Calculated properties

Formula	Case	Theory	Remark	Result
an adlayer of tmeda on Si-terminated CoSi2(111)	1.12 nm² cell, tmeda: tetramethylethylenediamine	RPBE//rev-vdW-DF2	not checked against measurements	E_ads per adsorbate at 0.9 nm⁻² (average, negative = bound) 0.05 eV; E_ads per adsorbate at 1.8 nm⁻² (average, negative = bound) 0.12 eV; E_ads per adsorbate at 2.7 nm⁻² (average, negative = bound) 0.12 eV
layer of adsorbed C₆H₆ on β-Mo₂N(001) with mixed Mo/N termination	surface cell area 1.08 nm²	r2SCAN+rVV10//rev-vdW-DF2	not checked against measurements; a forced packing, past saturation	E_ads per adsorbate at 4.6 nm⁻² (average, negative = bound) 0.07 eV
NO adlayer on the Al/Co-terminated CoAl(110) surface	surface cell area 0.91 nm²	r2SCAN+rVV10//rev-vdW-DF2	not checked against measurements; the energy of spin polarization is rev-vdW-DF2's; the slab's lower magnetic state isn't used	E_ads per adsorbate at 8.8 nm⁻² (average, negative = bound) -2.36 eV; E_ads per adsorbate at 9.9 nm⁻² (average, negative = bound) -2.28 eV; E_ads per adsorbate at 13.2 nm⁻² (average, negative = bound) -2.05 eV
NO adsorbed on Ni-terminated δ-Ni₂Si(100) (axes b < a < c)	surface cell area 1.05 nm²	RPBE//rev-vdW-DF2	not checked against measurements; the surface itself rearranges; at best metastable in rev-vdW-DF2	E_ads per adsorbate at 15.3 nm⁻² (average, negative = bound) -0.51 eV
an adlayer of NO on Al-terminated RuAl(100)	1.07 nm² cell	rev-vdW-DF2	not checked against measurements; the surface itself rearranges; at best metastable in rev-vdW-DF2; the program warned about an electronic state	E_ads per adsorbate at 12.1 nm⁻² (average, negative = bound) -2.39 eV
an adlayer of chd on Ir(111)	1.03 nm² cell, chd: 1,3-cyclohexadiene	RPBE//rev-vdW-DF2	not checked against measurements; at best metastable in rev-vdW-DF2; a forced packing, past saturation	E_ads per adsorbate at 3.9 nm⁻² (average, negative = bound) 0.46 eV
Mo(110) slab with a NO adsorbate layer	surface cell area 1.12 nm²	RPBE//rev-vdW-DF2	at best metastable in rev-vdW-DF2; lies above a mixture of thinner and denser layers in rev-vdW-DF2	E_ads per adsorbate at 15.2 nm⁻² (average, negative = bound) -1.64 eV
Rh(111) slab with an AlCl adsorbate layer	surface cell area 1.01 nm²	r2SCAN+rVV10//rev-vdW-DF2	not checked against measurements; the surface itself rearranges; the slab's lower magnetic state isn't used	E_ads per adsorbate at 11.9 nm⁻² (average, negative = bound) -3.66 eV
NO adlayer on the Co/Si-terminated CoSi(100) surface	surface cell area 1.17 nm²	rev-vdW-DF2	not checked against measurements	E_ads per adsorbate at 0.9 nm⁻² (average, negative = bound) -2.54 eV; E_ads per adsorbate at 3.4 nm⁻² (average, negative = bound) -2.51 eV; E_ads per adsorbate at 5.1 nm⁻² (average, negative = bound) -2.44 eV; E_ads per adsorbate at 6.8 nm⁻² (average, negative = bound) -2.17 eV; E_ads per adsorbate at 8.5 nm⁻² (average, negative = bound) -1.95 eV; E_ads per adsorbate at 13.7 nm⁻² (average, negative = bound) -1.43 eV
Si-terminated Mo₅Si₃(110) with an adlayer of CO	surface cell area 1.01 nm²	optB88-vdW//rev-vdW-DF2	not checked against measurements; a forced packing, past saturation	E_ads per adsorbate at 12.9 nm⁻² (average, negative = bound) -0.73 eV; E_ads per adsorbate at 14.9 nm⁻² (average, negative = bound) -0.57 eV
Pt(111) slab with a CH₃ adsorbate layer	surface cell area 1.29 nm²	rev-vdW-DF2	-	E_ads per adsorbate at 0.8 nm⁻² (average, negative = bound) -2.28 eV; E_ads per adsorbate at 3.1 nm⁻² (average, negative = bound) -2.26 eV; E_ads per adsorbate at 4.7 nm⁻² (average, negative = bound) -2.24 eV; E_ads per adsorbate at 6.2 nm⁻² (average, negative = bound) -2.20 eV; E_ads per adsorbate at 7.8 nm⁻² (average, negative = bound) -2.11 eV; E_ads per adsorbate at 9.3 nm⁻² (average, negative = bound) -1.97 eV
Ru(0001) slab with a CO adsorbate layer	surface cell area 1.02 nm²	RPBE//rev-vdW-DF2	a forced packing, past saturation	E_ads per adsorbate at 17.7 nm⁻² (average, negative = bound) -0.16 eV
C₆H₆* on Si-terminated tetragonal MoSi₂(112)	surface cell area 1.24 nm²	r2SCAN+rVV10//rev-vdW-DF2	not checked against measurements; the surface itself rearranges; a forced packing, past saturation	E_ads per adsorbate at 3.2 nm⁻² (average, negative = bound) 0.83 eV
PF₃ adlayer on the Ni/Si-terminated NiSi(111) surface	surface cell area 1.16 nm²	optB88-vdW//rev-vdW-DF2	not checked against measurements; the surface itself rearranges; at best metastable in rev-vdW-DF2; a forced packing, past saturation	E_ads per adsorbate at 6.0 nm⁻² (average, negative = bound) -0.31 eV
an adlayer of NO on Si-terminated TiSi(210) (axes b < c < a)	0.97 nm² cell	rev-vdW-DF2	not checked against measurements; at best metastable in rev-vdW-DF2	E_ads per adsorbate at 5.1 nm⁻² (average, negative = bound) -2.96 eV; E_ads per adsorbate at 6.2 nm⁻² (average, negative = bound) -2.80 eV
an adlayer of CO on Si-terminated C49-TiSi2(021) (axes a < c < b)	1.36 nm² cell	r2SCAN+rVV10//rev-vdW-DF2	not checked against measurements	E_ads per adsorbate at 0.7 nm⁻² (average, negative = bound) -1.14 eV; E_ads per adsorbate at 2.2 nm⁻² (average, negative = bound) -1.16 eV; E_ads per adsorbate at 3.7 nm⁻² (average, negative = bound) -1.17 eV; E_ads per adsorbate at 5.9 nm⁻² (average, negative = bound) -1.15 eV; E_ads per adsorbate at 7.4 nm⁻² (average, negative = bound) -1.14 eV; E_ads per adsorbate at 9.6 nm⁻² (average, negative = bound) -0.97 eV
adsorbed 1,5-COD layer on Cu(111)	1.41 nm² cell, cod: 1,5-cyclooctadiene	rev-vdW-DF2	not checked against measurements	E_ads per adsorbate at 0.7 nm⁻² (average, negative = bound) -0.73 eV
CO adlayer on the N/Ti-terminated TiN(100) surface	surface cell area 1.07 nm²	optB88-vdW//rev-vdW-DF2	not checked against measurements; a forced packing, past saturation	E_ads per adsorbate at 12.1 nm⁻² (average, negative = bound) -0.69 eV; E_ads per adsorbate at 13.0 nm⁻² (average, negative = bound) -0.55 eV
adlayer of iPr-dad on Si-terminated NiSi2(111)	1.54 nm² cell, iPr-dad: 1,4-diisopropyl-1,4-diazabutadiene	optB88-vdW//rev-vdW-DF2	not checked against measurements	E_ads per adsorbate at 0.7 nm⁻² (average, negative = bound) -2.84 eV; E_ads per adsorbate at 1.3 nm⁻² (average, negative = bound) -2.95 eV; E_ads per adsorbate at 2.0 nm⁻² (average, negative = bound) -2.24 eV
Si-terminated TaSi₂(101̄2) with an adlayer of NO	surface cell area 1.53 nm²	RPBE//rev-vdW-DF2	not checked against measurements; the surface itself rearranges; at best metastable in rev-vdW-DF2; the program warned about an electronic state	E_ads per adsorbate at 9.8 nm⁻² (average, negative = bound) -1.30 eV
overlayer of C₂H₄ on Si-terminated MnP-type RhSi(011) (axes b < a < c)	surface cell area 1.58 nm²	RPBE//rev-vdW-DF2	not checked against measurements; lies above a mixture of thinner and denser layers in rev-vdW-DF2	E_ads per adsorbate at 1.9 nm⁻² (average, negative = bound) -0.44 eV; E_ads per adsorbate at 2.5 nm⁻² (average, negative = bound) -0.29 eV; E_ads per adsorbate at 3.8 nm⁻² (average, negative = bound) -0.20 eV
an adlayer of AlCl on Al-terminated θ-CuAl2(001)	1.46 nm² cell	optB88-vdW//rev-vdW-DF2	not checked against measurements	E_ads per adsorbate at 0.7 nm⁻² (average, negative = bound) -1.64 eV; E_ads per adsorbate at 2.7 nm⁻² (average, negative = bound) -1.86 eV; E_ads per adsorbate at 4.1 nm⁻² (average, negative = bound) -1.84 eV; E_ads per adsorbate at 8.2 nm⁻² (average, negative = bound) -1.87 eV; E_ads per adsorbate at 8.9 nm⁻² (average, negative = bound) -1.76 eV; E_ads per adsorbate at 9.6 nm⁻² (average, negative = bound) -1.69 eV
an adlayer of NO on Si-terminated IrSi(011) (axes b < a < c)	1.57 nm² cell	RPBE//rev-vdW-DF2	not checked against measurements; lies above a mixture of thinner and denser layers in rev-vdW-DF2	E_ads per adsorbate at 5.1 nm⁻² (average, negative = bound) -0.89 eV
AlF adlayer on the Al/Rh-terminated RhAl(110) surface	surface cell area 1.01 nm²	optB88-vdW//rev-vdW-DF2	not checked against measurements; the surface itself rearranges; at best metastable in rev-vdW-DF2; lies above a mixture of thinner and denser layers in rev-vdW-DF2	E_ads per adsorbate at 12.9 nm⁻² (average, negative = bound) -2.16 eV